DFT results

r2SCAN-D4//PBE0-D3(BJ) run on gas-phase reaction Sc(iBu)3 → ScH(iBu)2 + Me2C=CH2 (remark: not checked against measurements; the saddle lies below the separated products) finished: HTS − H_reactants at 298 K, single step = 59.7 kJ mol⁻¹